Calculated properties

| Formula | Functional | Remark | Dissociation energy at 0 K [eV] |
|---|---|---|---|
| gas-phase dissociation BMe(NEtMe)⁺ → BMe⁺ + NEtMe | ωB97M-V//ωB97X-D3(BJ) | not checked against measurements | 7.39 |
| dissociation of LaHCl₂⁻ into LaCl₂⁻ and H in the gas phase | ωB97M-V//ωB97X-D3(BJ) | not checked against measurements | 2.87 |